Computed values

| Crystal | Case | Theory | Remark | Result |
|---|---|---|---|---|
| In-Zn-Hf-O glass (cation ratio In:Zn:Hf = 38:34:28) | - | r2SCAN+rVV10 | a learned potential made the glass | optical dielectric constant 4.30; total static dielectric constant 17.8 |
| Si16.7O50Na33.3 glass | - | r2SCAN+rVV10 | a learned potential made the glass; the cells have voids | mean Born charge of Na 1.00 e; mean Born charge of O -1.53 e; mean Born charge of Si 2.62 e |
| (Si0.61Zr0.39)O2 glass | - | r2SCAN+rVV10 | a learned potential made the glass; this method failed its lab check; its conductivities tend to be low | kAF (T = 300 K) 0.748 W/(m·K); heat diffusivity at 300 K 0.385 mm²/s |
| amorphous C51H49 at 1.626 g/cm³ | - | r2SCAN+rVV10 | a learned potential made the glass | minimum thermal conductivity at 300 K (Cahill-Pohl model) 1.7 W/(m·K); Cahill–Pohl κ_min in the high-temperature limit 2.5 W/(m·K); longitudinal sound velocity vl 8.03 km s⁻¹; transverse sound velocity 4.05 km s⁻¹ |
| Fe-P-Co-B glass (23 at.% P, 18 at.% Co and 8 at.% B, balance Fe) | - | r2SCAN meta-GGA | a learned potential made the glass | cv (harmonic, 100 K) 0.244 J/(g K); cv (harmonic, 150 K) 0.344 J/(g K); cv (harmonic, 200 K) 0.404 J/(g K); cv (harmonic, 250 K) 0.440 J/(g K); cv (harmonic, 300 K) 0.463 J/(g K); cv (harmonic, 400 K) 0.489 J/(g K) |
| ITO glass (In:Sn = 88:12) | - | r2SCAN+rVV10 | a learned potential made the glass; this method failed its lab check; its conductivities tend to be low | Allen-Feldman thermal conductivity at 600 K 0.882 W/(m·K) |
| HfSiO4 glass | F interstitial (F_i) | HSE06 hybrid DFT | this method missed its lab check; a learned potential made the glass; only 3 of 6 sites gave a value | standard deviation of the vertical 0 → -1 trap level above the valence band edge, taken over sites 0.11 eV |
| Si36.1Ba4O26.9N32.9 glass | - | r2SCAN+rVV10 | a learned potential made the glass | mean Born charge of Ba 2.70 e; mean Born charge of N -2.25 e; mean Born charge of O -1.91 e; mean Born charge of Si 3.18 e |
| Si:H glass (42 at.% H, 2.048 g/cm3) | - | r2SCAN+rVV10 | a learned potential made the glass | mean Born charge of H -0.60 e; mean Born charge of Si 0.44 e |
| Zr2Al2O7 glass | In substitutional on Al (In_Al), average over sites | HSE06 hybrid DFT | this method failed its lab check; a learned potential made the glass | (-/0) defect level above the top of the valence band 4.63 eV; (-/0) defect level below the bottom of the conduction band 0.65 eV; (2-/-) defect level above the top of the valence band 4.02 eV; (2-/-) defect level below the bottom of the conduction band 1.25 eV; (2-/0) defect level above the top of the valence band 4.32 eV; (2-/0) defect level below the bottom of the conduction band 0.95 eV |
| amorphous Al52Ca35Si13 oxide | - | r2SCAN+rVV10 | a learned potential made the glass; this method failed its lab check; its conductivities tend to be low | kAF (T = 300 K) 1.05 W/(m·K); heat diffusivity at 300 K 0.478 mm²/s |
| Si39.3B3.4O4.6N52.7 glass | - | r2SCAN with HSE06's shift | a learned potential made the glass | calculated Tauc-plot optical bandgap 4.349 eV; index of refraction (n) for 633 nm light 1.997 |
| Zn-Si-W-O glass (cation ratio Zn:Si:W = 53:28:19) | - | r2SCAN+rVV10 | a learned potential made the glass | volumetric mass density 4.857 g/cm3; tensile modulus 62.511 GPa; ⟨CN_cation⟩ 4.315; average bond length d_avg 1.860 Å; formation energy per atom -2.198 eV per atom |
| Se-Sb-As glass (34 at.% Sb and 22 at.% As, balance Se) | - | r2SCAN+rVV10 | a learned potential made the glass; its conductivities tend to be high | minimum thermal conductivity at 300 K (Cahill-Pohl model) 0.27 W/(m·K); Cahill–Pohl κ_min in the high-temperature limit 0.28 W/(m·K); longitudinal sound velocity vl 2.30 km s⁻¹; transverse sound velocity 1.24 km s⁻¹ |
| In2O3 glass | Se substitutional on In (Se_In), mean over sites, Fermi level at the valence band's top, against trigonal Se and tetragonal In | r2SCAN meta-GGA | the same calculation in HSE06 failed its lab check; a learned potential made the glass | formation energy of the +3 charge state 1.37 eV; formation energy of the +2 charge state 1.93 eV; formation energy of the +1 charge state 1.80 eV; formation energy of the 0 charge state 4.01 eV |
| Al2O3 glass | Co substitutional on Al (Co_Al) | HSE06 hybrid DFT | this method failed its lab check; a learned potential made the glass | standard deviation of the (+1/0) charge transition level above the VBM across sites 0.24 eV; standard deviation of the (0/-1) charge transition level above the VBM across sites 0.15 eV |
| IGTO glass (Sn:Ga:In = 71:15:14) | - | r2SCAN+rVV10 | a learned potential made the glass | density d 6.47 g/cm3 |
| As-Ge-Se glass (32 at.% Ge and 32 at.% Se, balance As) | - | r2SCAN with HSE06's shift | a learned potential made the glass; this method failed a lab check: Tauc gap, between like materials | calculated Tauc-plot optical bandgap 0.918 eV |
| Hf-La-Ta-O glass (cation ratio Hf:La:Ta = 62:30:8) | - | r2SCAN+rVV10 | a learned potential made the glass | mean Born charge of Hf 4.91 e; mean Born charge of La 4.24 e; mean Born charge of O -2.51 e; mean Born charge of Ta 5.43 e |
| amorphous Hf56Al20Zr17Nb7 oxide | - | r2SCAN+rVV10 | a learned potential made the glass | optical dielectric constant 4.20; total static dielectric constant 18.1 |
| amorphous Ta53Si21Al13Ti13 oxide | - | r2SCAN+rVV10 | a learned potential made the glass | cv (harmonic, 500 K) 0.464 J/(g K); cv (harmonic, 600 K) 0.485 J/(g K) |
| SiC8.091 glass (3.020 g/cm3) | - | r2SCAN+rVV10 | a learned potential made the glass | cv (harmonic, 500 K) 1.15 J/(g K); cv (harmonic, 600 K) 1.30 J/(g K) |
| Si4N2O5 glass | Na interstitial (Na_i), average over sites | r2SCAN meta-GGA | the same calculation in HSE06 failed its lab check in oxides; a learned potential made the glass | (0/+) defect level above the top of the valence band 3.34 eV |
| amorphous In49W19Sn18Zn14 oxide | - | r2SCAN+rVV10 | a learned potential made the glass | cv (harmonic, 100 K) 0.165 J/(g K); cv (harmonic, 150 K) 0.235 J/(g K); cv (harmonic, 200 K) 0.288 J/(g K); cv (harmonic, 250 K) 0.328 J/(g K); cv (harmonic, 300 K) 0.357 J/(g K); cv (harmonic, 400 K) 0.394 J/(g K) |